Simulation summary

According to r2SCAN+rVV10, the ligand transfer O* + SOCl2 → O-SOCl* + Cl*, which hands Cl to a top Ga atom (originally bonded to 3 O) on pristine β-Ga2O3(010) (periodic surface cell, 1.37 nm² in area) (remark: the surface is metastable, as it has a lower form) has a Cl-Ga distance of the newly formed bond in the product of 2.35 Å and a S-O distance of the newly formed bond in the product of 1.54 Å.